Simulation summary

D022 tantalum trialuminide in I4/mmm
functional: DFT (PBE)
bulk modulus: 132 GPa

praseodymium(III) oxide in P-3m1, uniaxially strained by +0.5% along [0001]
functional: DFT (PBEsol)
mean transverse strain: -0.121 %

strontium hafnium titanium oxide (Sr2HfTiO6) in I4/m, +2.4% isotropic strain within the (001) plane
functional: PET-OMat-S (machine-learned potential)
energy relative to the unstrained cell: 13.06 meV/atom
mean in-plane stress, positive in tension: 6.477 GPa

Al4As3Sb in Cm, with the lattice vectors of Ga4As3Sb
functional: DFT (PBE)
theoretical smallest direct gap: 0.958 eV

Pb2Bi in P63/mmc
functional: PET-OMAD-S (machine-learned potential)
formation energy: 0.01 eV per atom

In4Se3S, sheet
functional: r2SCAN meta-GGA
remark: doubtful
hole mass (harmonic mean over directions): 3.347 m_e

H2InTiO4 in Pm
functional: MACE-MPA-0 (machine-learned potential)
shear modulus (Hill average): 60.41 GPa
Young's modulus (Hill average): 153.7 GPa
Poisson's ratio (Hill average): 0.272
longitudinal speed of sound in a polycrystal: 6.292 km/s
transverse speed of sound in a polycrystal: 3.522 km/s
elastic Debye temperature: 546.4 K

Mn2PF in R-3m
functional: DFT (PBE)
net magnetic moment: 0.00 μB per atom